First-principles data

crystal; space group; case; method; remark; result
gas-phase DEA channel MgF(NH2) + e⁻ → MgF + NH2⁻; -; -; r²SCAN-D4//ωB97X-D3(BJ); not checked against measurements; reaction threshold energy from thermochemistry at 0 K 2.76 eV
InGaZnO4 (amorphous, low density, 5.53 g/cm³); -; "O atom (of those within 4 Å) whose 1s level changes most at an O vacancy holding one H (charge -1; with two electrons trapped on metals)"; r2SCAN; "such values missed their lab check; a learned potential made the glass; some sites may ionize in a larger cell; some sites aren't minima in HSE06; some sites include a lasting rearrangement of the glass; most sites are probably less stable than at charge +1"; "mean magnitude of the ¹⁷O quadrupolar coupling constant C_Q over 24 sites 4.03 MHz; smallest absolute ¹⁷O quadrupole coupling constant C_Q among 24 sites 1.73 MHz; largest absolute ¹⁷O NQCC (C_Q) of 24 oxygen sites 6.05 MHz; standard deviation (1σ) of the magnitude of the ¹⁷O quadrupolar coupling constant C_Q over 24 sites 1.45 MHz; mean absolute nuclear quadrupole coupling constant C_Q of oxygen-17 across the 3 sites bonded to 2 indium and 1 gallium neighbours 4.83 MHz; size of the quadrupole coupling C_Q of ¹⁷O (mean over the 6 sites where it's bonded to 1 In, 1 Ga and 1 Zn) 4.73 MHz"
Zn/Ti co-doped zinc-blende AlN (16.7% Zn and 16.7% Ti, as fractions of cation sites); -; no applied stress, one SQS realization with cell contents Al32Zn8Ti8N48; r2SCAN; not checked against measurements; cell parameter a 4.442 Å
3C-SiC; F-43m; Be incorporated on the Si sublattice, defect charge -2, concentration 1e20 cm⁻³, carrier-phonon scattering not included; HSE06 (partly with r²SCAN force constants) + T-matrix and Boltzmann transport; "the same calculation in r2SCAN missed its lab check on dopants that give free carriers; the change in the bonds probably reaches beyond the atoms calculated"; κ_lat at 300 K with the defects modeled as pure mass disorder 442 W/m-K
InCl3 adsorbed on clean Si(100)-(2×2), primitive cell, buckled dimers; -; molecularly adsorbed at 0.85 per nm²; r²SCAN+rVV10; "partly dissociated, with a bond stretched by over 18%; at best metastable, as a reacted form is lower in r2SCAN+rVV10"; "shortest bond from adsorbate In to surface Si 2.79 Å; shortest bond from adsorbate Cl to surface Si 2.14 Å; largest change in In–Cl bond distance upon adsorption 0.597 Å"
a-SiO2 with 4.1 F atoms/nm²; -; etch step (*O)2SiF2 + COF2(g) → (*O)SiF3 + *OCOF (COF2 breaking the Si-O back bond), Si center, neighbors before reaction F (1.56 Å), F (1.58 Å), O (1.60 Å) and O (1.61 Å), scission of the 1.61 Å bond, 1.45 nm² cell; r²SCAN+rVV10; "this method missed its lab check on barriers; one patch of a glass that a learned potential made; one site of one small amorphous model; the surface is metastable, as it has a lower form"; "activation energy from the adsorbed state 1.69 eV; ΔE‡ measured from the separated reactants 1.32 eV; reverse activation energy 1.54 eV; ΔE‡_overall (maximum of Ej − Ei with state j after state i) 1.69 eV"
amorphous In-Zn mixed oxide with a molar In-to-Zn ratio of 5:1; -; "In atom (neighbours O at 2.05, 2.21, 2.23, 2.23, 2.33 and 2.52 Å; nearest metal In at 3.11 Å; 6.82 Å from the defect) at an O vacancy holding one H (charge 0; as H on metal; the missing O was bonded to 3 In and 1 Zn; nearest metals Zn at 2.1 Å, In at 2.1 Å, In at 2.2 Å, In at 2.4 Å and In at 3.4 Å)"; r2SCAN; "not checked against measurements; a learned potential made the glass; it may ionize in a larger cell; this method's Ga and In couplings were 30 to 70% too small in two measured radicals; the isotropic part lacks core polarization; this form is never the stable one in HSE06"; "Fermi contact term for ¹¹⁵In 70.5 MHz; principal ¹¹⁵In hyperfine coupling constant of least magnitude 68.2 MHz; intermediate-magnitude principal value of the ¹¹⁵In hyperfine tensor 69.0 MHz; A_max(¹¹⁵In) (hyperfine principal value of largest magnitude) 74.2 MHz"
p(2×1)-O/Mo(110) (0.5 ML, threefold hollow); -; "surface Mo atom (bonded to 2 O and 10 Mo, and to N of the adsorbate; 1.0 Å below the adsorbate-free surface's top heavy atom) beside the adsorbed product of the step Ti(NMe2)4 → Ti(NMe2)3* + NMe2*, coverage 0.89 × 10¹⁴ cm⁻²"; RPBE ΔSCF on r²SCAN+rVV10 geometries; "its lab check passed, but had no case like this; the product may have lower forms"; "molybdenum 3d5/2 electron binding energy below the Fermi level after calibration against a single experimental peak 228.35 eV; molybdenum 3d5/2 core-electron binding energy shift (ΔCEBE) from the same level in the substrate 0.46 eV"
(110) face of germanium capped with hydrogen atoms; -; reaction H* + H* → H2(g) (recombinative desorption) at two bonded surface atoms (Ge-H and Sn-H), in-plane supercell area 1.36 nm²; HSE06-D3(BJ)//r²SCAN+rVV10; "not checked against measurements; the surface rearranged as it relaxed"; "overall reaction energy, products separated 1.01 eV; reaction energy to the adsorbed products, before desorption 0.93 eV; E_des of the gaseous product 0.08 eV"
gaseous Sc(NH2)2; -; name: diamidoscandium; ωB97M-V without VV10//ωB97X-D3(BJ); not checked against measurements; static isotropic electronic polarizability α_iso 15.9 Å^3
disordered RuO2 layer on Ru(0001), with 3.8 OH per nm² (a model of ruthenium's native oxide); -; "reaction Ru(EtCp)2 → C14H17Ru* + H* (by C-H scission, on the surface's metal atoms; Ru(EtCp)2 = bis(ethylcyclopentadienyl)ruthenium) at a full inhibitor layer of (dimethylamino)trimethylsilane (bound by SiMe3(NMe2) + H* → SiC3H9* + C2H7N; 2.5 per nm²), less one molecule per cell,, 1.57 nm² cell, gas at 10 Pa"; transition-state theory on optB88-vdW//r²SCAN+rVV10; "not checked against measurements; from a constrained structure, not a true saddle; its electronic state is in doubt; one patch of a glass that a learned potential made; other bonds change too; with estimated vibrations"; base-10 logarithm of the reverse rate coefficient in s⁻¹ at 250 °C 12.3
gaseous CH3Cl; -; 10 Pa mixed with 100 Pa of N2; unimolecular rate theory on ωB97M(2)//PBE0-D3(BJ); the same calculation in ωB97M-V missed its lab check on main-group rates; "log10(k_max / s⁻¹) for total one-step unimolecular decomposition at 100 °C, with k_max an upper bound -35.8; log10(k_max / s⁻¹) for total one-step unimolecular decomposition at 200 °C, with k_max an upper bound -25.6; log10(k_max / s⁻¹) for total one-step unimolecular decomposition at 300 °C, with k_max an upper bound -19.0; log10(k_max / s⁻¹) for total one-step unimolecular decomposition at 400 °C, with k_max an upper bound -14.4"
removal of one neutral hydrogen atom from gaseous AsHBr2⁻ to leave AsBr2⁻; -; -; ωB97M-V//ωB97X-D3(BJ); "not checked against measurements; a ground state's spin is unsure"; fragmentation energy at 0 K 2.73 eV
intermetallic Ba3Hg10In; Immm; r2SCAN-optimized geometry with lattice parameters a < b < c; HSE06; -; "ρ₀λ product along a (constant mean free path approximation) 23.3 ×10⁻¹⁶ Ω m²; ρ₀λ product along b (constant mean free path approximation) 35.5 ×10⁻¹⁶ Ω m²; resistivity–mean free path product for transport along c, constant-λ approximation 25.3 ×10⁻¹⁶ Ω m²; ratio λ/⟨σ⟩ of mean free path to direction-averaged conductivity (constant λ) 27.1 ×10⁻¹⁶ Ω m²"
alpha-Al2O3; -; V_O-mediated Cl_O diffusion, path: the lowest for long-range travel, charge +3; HSE06; "a rival form or path lies close; the pair may not be bound; not checked against measurements"; "lowest principal component of the activation elastic dipole tensor, transition state minus the orientation average of the ground state (positive if the crystal expands) -5.1 eV; ΔP2 (ΔP1 ≤ ΔP2 ≤ ΔP3), principal values of the saddle-point elastic dipole minus the orientation-averaged ground-state dipole, positive = expansive 13.1 eV; largest principal value of the saddle-point elastic dipole tensor relative to the orientationally averaged ground-state dipole tensor (positive for lattice expansion) 14.5 eV"
a-InGaZnO (In:Ga:Zn = 1:3:2); -; Zn atom (bonded to 4 O at 1.92 to 2.03 Å), defect-free, melt-quenched sample 2; LAK on r²SCAN geometries; "such values missed their lab check; a learned potential made the glass"; ⁶⁷Zn quadrupole coupling constant (C_Q) 24.8 MHz
reaction Al(N(CH3)2)2(Me-amd)* → Al(N(CH3)2)2* + Me-amd* on Al-terminated RuAl(100); -; Me-amd: N,N'-dimethylacetamidinate; r²SCAN+rVV10//rev-vdW-DF2; "the same calculation in rev-vdW-DF2 missed its lab check; the saddle is mainly another motion than the bond's breaking"; "activation barrier relative to the adsorbed reactant 0.91 eV; transition-state energy relative to the gas-phase reactant -2.11 eV"
TiCl3 + rearranged O2CH⁺ + 2e⁻ channel in the electron ionization of gas-phase TiCl3(O2CH); -; -; B2GP-PLYP-D3(BJ)//ωB97X-D3(BJ); not checked against measurements; reaction threshold energy from thermochemistry at 0 K 11.66 eV
La5Pb3P (lanthanum lead phosphide); P6_3/mcm; DFT-r2SCAN optimised crystal structure; r²SCAN + SOC + Boltzmann transport with a constant mean free path; "the same calculation in r2SCAN missed its lab check; its Fermi surface is small, so slight doping could change this greatly; the mean Hall coefficient's sign depends on the scattering that is assumed"; "apparent carrier concentration from the magnitude of the mean Hall coefficient at 295 K 0.0314 ×10²² cm⁻³; Hall mobility per nanometre of carrier mean free path (T = 295 K) 5.10 cm²/Vs"
freestanding (101)-oriented tetragonal Hf0.5Zr0.5O2 (P42/nmc) thin film with a thickness of 10 cation layers; -; indices in the a, b, c = 3.6, 3.6, 5.2 Å setting, Hf/Zr alternating plane by plane, adsorbate-free; r²SCAN+rVV10; not checked against measurements; "average bond length in cation layer 1 from the surface (averaged over both surfaces) 2.159 Å; average bond length in cation layer 2 from the surface (averaged over both surfaces) 2.155 Å; average bond length in cation layer 3 from the surface (averaged over both surfaces) 2.154 Å; average bond length in cation layer 4 from the surface (averaged over both surfaces) 2.151 Å; average bond length in cation layer 5 from the surface (averaged over both surfaces) 2.150 Å"
interstitial O in amorphous In-Ga-Zn oxide (In:Ga:Zn = 5:1:6); -; at a site where it rests at charge 0 as a peroxide ion, with O bonded to Ga at 1.88 Å, Zn at 1.98 Å, and O bonded to Zn at 1.98 Å, Zn at 2.01 Å; r2SCAN; "a learned potential made the glass; not checked against measurements, and a related check on crystals missed; a single hole may be bound too weakly; one site in one model; includes a lasting rearrangement of the glass"; effective electron correlation energy (U) -0.38 eV
a-InGaZnO (In:Ga:Zn = 5:1:3); -; "O atom (bonded to 2 In and 2 Zn; 3.85 Å from the defect) at interstitial H (charge -1; as a hydroxyl; nearest metals Ga at 2.4 Å, In at 2.4 Å, In at 2.7 Å, Ga at 2.9 Å and In at 2.9 Å)"; HSE06 on r²SCAN geometries; "such values missed their lab check; a learned potential made the glass; the structure isn't a minimum in HSE06; metals trap two of the electrons, and in HSE06 such forms are almost never as stable as charge +1; includes a lasting rearrangement of the glass"; ¹⁷O QCC (C_Q) 1.90 MHz
reaction CHF2CN⁺(g) → CHFCN⁺(g) + F(g); -; parent molecule: difluoroacetonitrile; ωB97M-V//ωB97X-D3(BJ); not checked against measurements; fragmentation energy at 0 K 1.34 eV
Ni; Fm-3m; gold impurity atom on the (111) facet, Au adatom at an fcc hollow site on the terrace, unreconstructed vicinal (557) surface, A-type steps, terrace width 12.0 Å, one Au per 7.3 Å of step length; PBEsol; -; μ(Au) 0.1 Bohr magnetons
fragmentation of adsorbed CHNCH into HCN and CH adspecies on Si-terminated t-MoSi2(112); -; -; harmonic transition-state theory on r²SCAN+rVV10//rev-vdW-DF2; "the same calculation in rev-vdW-DF2 missed its lab check on barriers; the surface itself rearranges"; "base-10 logarithm of the forward reaction rate constant in s⁻¹ at 200 °C 0.8; base-10 logarithm of the forward reaction rate constant in s⁻¹ at 300 °C 2.9; base-10 logarithm of the forward reaction rate constant in s⁻¹ at 400 °C 4.4; common logarithm of the rate constant of the back reaction in s⁻¹ per site, at 300 °C and unit coverages -5.8"
1T-TiS2 monolayer, free-standing, with adjacent upper-face and lower-face S vacancies at minimum separation and one Fe atom; -; -; r²SCAN+rVV10; "not checked against measurements; the empty opening is metastable"; penetration barrier through the sheet from the most stable site 1.55 eV
decomposition of adsorbed SiClN(C(CH3)(NCH3))(CH3) to adsorbed N,N'-dimethylacetamidinate and adsorbed SiCl over Si-terminated NiSi2(111); -; Me-amd: N,N'-dimethylacetamidinate; harmonic transition-state theory on r²SCAN+rVV10//rev-vdW-DF2; the same calculation in rev-vdW-DF2 missed its lab check on barriers; "base-10 logarithm of the forward reaction rate constant in s⁻¹ at 200 °C 2.5; base-10 logarithm of the forward reaction rate constant in s⁻¹ at 300 °C 4.4; base-10 logarithm of the forward reaction rate constant in s⁻¹ at 400 °C 5.7; common logarithm of the rate constant of the back reaction in s⁻¹ per site, at 300 °C and unit coverages 5.9"
InP; F-43m; Be on In's site at the coherent twin boundary on (111), a rotation twin, charge -1; HSE06 on r²SCAN geometries (VASP); "not checked against measurements; uncertain by about 0.005 eV from the potential step across the fault"; "dopant segregation energy at the site closest to the fault plane, taken from the side of the polar fault with the lower dopant energy, negative values meaning segregation is favored 0.033 eV; minimum segregation energy over sites near the planar fault, for the side of the polar fault on which the defect has the lower energy, negative if bound to the fault 0.001 eV"
aqueous half-reaction [RuF3(OH)2(H2O)]⁻ + e⁻ ⇌ [RuF3(OH)2(H2O)]²⁻; -; -; r²SCAN-D4/SMD//B3LYP-D4 with 12 explicit outer waters; the method's mean absolute error on like measurements is 0.30 V; standard reduction potential vs. SHE -0.20 V
rock salt AlN with Sc on 37.5% of the cation sites; -; stress-free, one quasi-random Al30Sc18N48 cell; HSE06 on r²SCAN+rVV10 geometries; not checked against measurements; "valence band top measured from that of the wurtzite phase, using anion alignment 1.16 eV; conduction band minimum relative to that of the wurtzite phase, anion-aligned -1.06 eV"
breakup of a free In(OH) molecule into atomic indium and OH⁻ on electron capture; -; -; B2GP-PLYP-D3(BJ)//ωB97X-D3(BJ); not checked against measurements; reaction threshold energy from thermochemistry at 0 K 2.30 eV
HfF4 in the amorphous phase; -; ligand transfer F* + Al(CH3)3 → CH3* + AlF(CH3)2, which hands CH3 to a top Hf atom (originally bonded to 6 F), 1.39 nm² slab cell; HSE06-D3(BJ)//r²SCAN+rVV10; "r2SCAN+rVV10 missed its lab check on barriers; a higher saddle may lie on the way; a lower path may exist; one site of one small amorphous model"; "activation energy from the adsorbed state 0.04 eV; energy of the TS referenced to the separated reactants -1.41 eV; ETS − E_products(ads) 0.20 eV; overall energy barrier, desorption included (largest energy rise from any state to any later state) 1.76 eV"